- orthorhombic HfTaNb$_6$ in Amm2: r²SCAN stiffness coefficient c$_{11}$ 212 GPa, stiffness coefficient c$_{12}$ 148 GPa, stiffness coefficient c$_{13}$ 151 GPa, stiffness coefficient c$_{22}$ 227 GPa, stiffness coefficient c$_{23}$ 121 GPa, stiffness coefficient c$_{33}$ 218 GPa